Computed values

monoclinic HfO<sub>2</sub> of space group P21/c doped with Y at a 6.25% cation-site fraction and H at a 3.12% anion-site fraction, unstressed, disorder represented by a single Hf<sub>30</sub>Y<sub>2</sub>O<sub>62</sub>H<sub>2</sub> quasirandom cell
functional: r2SCAN+rVV10
effective coordination number of Y: 6.9
mean bond length of Y: 2.237 Å
effective coordination number of Hf: 6.7
mean bond length of Hf: 2.124 Å
effective coordination number of O: 3.4
mean bond length of O: 2.131 Å

yttrium and tungsten co-doped HfO<sub>2</sub>, antipolar orthorhombic phase (Pbca), at 12.5% and 6.25% of cation sites, respectively, unstressed, disorder represented by a single Hf<sub>26</sub>Y<sub>4</sub>W<sub>2</sub>O<sub>64</sub> quasirandom cell
functional: r2SCAN+rVV10
effective coordination number of Y: 6.8
mean bond length of Y: 2.262 Å
effective coordination number of Hf: 6.7
mean bond length of Hf: 2.132 Å
effective coordination number of W: 6.2
mean bond length of W: 1.964 Å